DFT results

Compound & Symmetry & Method & Formation energy [eV per atom] \\
\hline
Cs2SrGeO4 & Pmn21 & r2SCAN & -2.16 \\
C49 HfSi2 & Cmcm & r2SCAN & -0.56 \\
Rb2CuVS4 & Fddd & r2SCAN+rVV10 & -1.20 \\
BaMg4Si2 & Cmmm & r2SCAN+rVV10 & -0.28 \\
Li$_{2}$BeC & P3m1 & r2SCAN & 0.16 \\
Ti$_{2}$CSb & P6$_{3}$/mmc & r2SCAN & -0.77 \\
Sc$_{2}$TcIn & Fm$\bar{3}$m & LDA & -0.36 \\
CsCaI$_{3}$ & I4/mcm & r2SCAN+rVV10 & -1.84 \\
Sr$_{2}$Cu$_{2}$CoO$_{2}$Se$_{2}$ & I4/mmm & r2SCAN & -1.52 \\
Sr3WO6 & P21/c & r2SCAN & -2.99 \\
Pb2CdWO6 & R3 & r2SCAN & -1.74 \\
KBaBi & P$\bar{6}$2m & r2SCAN+rVV10 & -0.85 \\
LiZnI6Br & P1 & r2SCAN & -0.56 \\
Ba$_{3}$Cu$_{2}$Si$_{4}$ & P$\bar{6}$2m & r2SCAN+rVV10 & -0.44 \\
KY(CN$_{2}$)$_{2}$ & R$\bar{3}$m & r2SCAN & -0.79 \\
NaGeBr$_{3}$ & R3c & r2SCAN+rVV10 & -1.04 \\